Simulation summary

Task: estimate the PBEsol result for PbMnTi₂O₆ [P4/mmm, No. 123].
Answer: volume 11.5 Å³ per atom

Q: What does HSE06 give for a free-standing 2D crystal of Ge₂SSe?
A: The calculated band gap is 1.49 eV.

Task: estimate the PET-OMat-S (machine-learned potential) result for Sn₄S₂SeTe [Pm, No. 6] (remark: doubtful: it includes the strain energy of another functional's geometry).
Answer: formation energy -0.38 eV per atom

Q: What does PBE give for PdNi₃Si₄ [Pm, No. 6] ((100) plane strained biaxially by +2%, remaining dimensions unchanged) (remark: doubtful)?
A: The energy relative to the unstrained cell is 10.04 meV/atom.

Task: estimate the rVV10 result for TiIrSe₄ [P2/m, No. 10].
Answer: mean distance from the Ti site to its 6 nearest neighbours 2.582 Å

Q: What does MACE-MPA-0 (machine-learned potential) give for In₄Ga₃AlN₈ [P4̄, No. 81]?
A: The formation energy is -0.32 eV per atom.

Task: estimate the PBE result for TmNi₂B₂C [I4/mmm, No. 139].
Answer: density of states within about 0.2 eV of the Fermi level 1.359 states/eV per atom, spin polarisation near the Fermi level -78.14 % and largest spin moment on one atom 1.422 μB

Q: What does B3LYP give for WS₃ [P4/ncc, No. 130]?
A: The calculated smallest direct gap is 1.993 eV.

Q: What does MACE-MPA-0+D3(BJ) (machine-learned potential) give for AgBiAsI [R3m, No. 160]?
A: The lowest optical phonon at the zone centre (negative if imaginary) is 43.04 cm⁻¹.

Q: What does LDA give for zinc-blende AlP [F-43m] (on the lattice of GaP)?
A: The mean electronic relative permittivity is 8.291, the long-wavelength refractive index (mean over directions) is 2.879 and the birefringence (extraordinary less ordinary index) is 0.000.
When unstrained AlP (zincblende, F-43m) is measured, the electronic permittivity is 7.6 (300 K) and the refractive index is 3 (at 500 nm).

Task: estimate the PBE+D4 result for GaAlAsSb [R3m, No. 160] (under biaxial strain of +1.6% in the (0001) plane).
Answer: energy relative to the unstrained cell 5.106 meV/atom and mean in-plane stress, positive in tension 1.913 GPa

Task: estimate the PET-OMAD-S (machine-learned potential) result for cobalt pentlandite (Co₉S₈) (under biaxial strain of -1% in the (001) plane).
Answer: energy relative to the unstrained cell 2.239 meV/atom and mean in-plane stress, positive in tension -2.865 GPa

Q: What does PET-MAD-S 1.6 (machine-learned potential) give for RbAlF₄ [P4/mmm, No. 123]?
A: The energy relative to the P4/mbm structure is 3.86 meV/atom.

Task: estimate the rev-vdW-DF2 result for Li₆F₅Br [P2/m, No. 10] (at 2 GPa).
Answer: electron effective mass 0.75 electron masses

Q: What does PBE give for Li₆ZnO₄ [P4₂/nmc, No. 137] (under biaxial strain of +1% in the (001) plane)?
A: The lattice constant a is 6.635 Å, the lattice constant c is 4.657 Å, the density is 2.771 g/cm³, the mean distance to the nearest neighbour is 1.951 Å, the shortest distance from O to its first shell of neighbours is 1.922 Å and the longest distance from O to its first shell of neighbours is 2.132 Å.

Q: What does PBE give for Cs2PdI6 [I4/mmm]?
A: The volume is 44.3 Å³ per atom.

Task: estimate the PBE result for InAlSb₂ [P4̄m2, No. 115] ((001) plane strained biaxially by -2.25%, remaining dimensions unchanged).
Answer: lowest optical phonon at the zone centre (negative if imaginary) 55.87 cm⁻¹

Q: What does MACE-MPA-0 (machine-learned potential) give for Nb₈AsP₇ [C2, No. 5]?
A: The lowest optical phonon at the zone centre (negative if imaginary) is 108.9 cm⁻¹.

Task: estimate the r2SCAN result for PdNi [R3̄m, No. 166].
Answer: magnetic moment 0.55 μB per atom

Q: What does EAM (force field) give for Fe₂Co₃Au₃ [Pmmm, No. 47]?
A: The volume is 13.4 Å³ per atom.

Task: estimate the r2SCAN result for half-Heusler VNiSb.
Answer: magnetic moment 0.67 μB per atom

Q: What does PBE give for Ga5PAs4 [R3m]?
A: The hole mass (harmonic mean over directions) is 0.064 m_e.

Q: What does PBEsol give for SbVCl₄I₄ [Pmmm, No. 47]?
A: The magnetic moment is 0.08 μB per atom.

Q: What does PBE give for LaYAl₂O₆ [R32, No. 155] (under biaxial strain of -0.5% in the (0001) plane)?
A: The energy relative to the unstrained cell is 0.860 meV/atom and the mean in-plane stress, positive in tension is -2.250 GPa.